At the optB88-vdW//rev-vdW-DF2 level, CH3CH2CH3 on the Al-terminated (110) surface of Al3Ta (remark: the same calculation in rev-vdW-DF2 missed its lab check on binding energies) shows a harmonic free energy of adsorption at 10 Pa (200 °C) of 0.70 eV, a harmonic free energy of adsorption at 10 Pa (300 °C) of 0.91 eV and a harmonic free energy of adsorption at 10 Pa (400 °C) of 1.12 eV.